DFT results

Li2PdGe in F-43m by GGA-PBEsol → net magnetic moment μ 0.00 μB/atom